We ran r²SCAN on cubic cadmium(II) telluride (F4̄3m) (under uniaxial tension along [211], all other stress components relaxed) and found that its lateral strain in the [011̄] direction at 15% elongation is -4.7 %, its lateral strain in the [011̄] direction at 17.5% elongation is -5.0 %, its lateral strain in the [011̄] direction at 19% elongation is -5.0 %, its lateral strain in the [011̄] direction at 20% elongation is -4.9 %, its lateral strain in the [011̄] direction at 21.2% elongation is -4.8 % and its lateral strain in the [011̄] direction at 22.5% elongation is -4.3 %.
When the reaction Ru(C6H6)(chd)* → Ru(chd)* + C6H6* on Ru(10-15) precovered with 5.9 CO per nm² (1.69 nm² cell, chd: 1,3-cyclohexadiene) is calculated with rev-vdW-DF2 (remark: this method missed its lab check on clean surfaces' barriers; an adsorbate's ring lies on the surface, and has nearly left its metal; the barrier may be too high, as the path starts above the reactants' lowest state), the E_a from the adsorbed reactant is 0.55 eV.